Q: What does r2SCAN give for SnHgDy [P$\bar{6}$2m, No. 189]?
A: The mass density is 10.55 g/cm³, the E$_{compound}$ − E$_{competing}$ phases is 109 meV/atom and the electronic density of states at the Fermi level N(E$_F$) is 0.66 per eV per atom.

In the lab, MoSe2 (P63/mmc) shows a smallest direct gap of 1.42 eV (bulk) and a density of 6.9 g/cm³ (hexagonal, 298 K).
Task: estimate the HSE06+D3 result for MoSe$_2$ [P6$_3$/mmc, No. 194].
Answer: calculated min. direct gap 2.06 eV, mass density 7.38 g/cm³ and E$_{compound}$ − E$_{competing}$ phases 11 meV/atom

Task: estimate the PBEsol, quasi-harmonic to first order result for RhSmP [I4$_1$md, No. 109].
Answer: linear thermal expansivity α averaged from 300 K to 1000 K using the PBEsol functional 8.5 ppm/K, orientationally averaged linear TEC α at room temperature (GGA-PBEsol) 7.9 ppm/K and Grüneisen γ (PBEsol, 300 K) 1.56

When Ag2S (P21/c) is measured, the density is 7.3 g/cm³ (293 to 298 K) and the cohesive energy is 3.03 eV per atom (heats of formation).
Task: estimate the r2SCAN result for Ag$_2$S [P2$_1$2$_1$2$_1$, No. 19].
Answer: mass density 7.50 g/cm³, E$_{compound}$ − E$_{competing}$ phases 21 meV/atom and cohesive energy (E$_{coh}$) 3.00 eV per atom